Simulation summary

We ran HSE06 on a P-for-Hf substitution in monoclinic hafnium dioxide (P2_1/c) (ground-state configuration in each charge state) (remark: not checked against measurements) and found that its charge-state transition level (−/+) referenced to the VBM is 3.19 eV, its ∂(ε(+1/-1) − E_VBM)/∂P is 6 meV/GPa and its d(E_C − E_T)/dp, +1/-1 level is -6 meV/GPa.
We ran DD-RSH-CAM on a K-for-Mo substitution in 2H-molybdenum(IV) sulfide (remark: not converged with the cell's size; a lower state may be missing) and found that its charge-state transition level (2−/−) referenced to the VBM is 0.64 eV and its charge-state transition level (2−/−) under the CBM is 0.82 eV.